Computed values

Crystal  Method  Remark  Result
orthorhombic LiB<sub>3</sub>O<sub>5</sub>(210) contacted by γ′-Cu<sub>3</sub>Al(001)  r²SCAN+rVV10 with HSE06 band edges  this method failed a lab check: a barrier's change between two metals on one substrate  electron barrier height 2.89 eV; hole barrier height 5.52 eV
ErAu2 on ZnO(0001)  r²SCAN with HSE06 band edges  this method failed its lab check; 4f levels left out  electron barrier height -1.14 eV; hole barrier height 3.64 eV
Pt(001) coating on ZnTiO<sub>3</sub>(0001)  r²SCAN+rVV10 with HSE06 band edges  -  electron barrier height 2.69 eV
hexagonal AlN(11-20) contacted by cubic LaRh<sub>2</sub>(110)  r²SCAN+rVV10 with HSE06 band edges  this method failed a lab check: a barrier's change between two metals on one substrate  electron barrier height 2.85 eV; hole barrier height 2.79 eV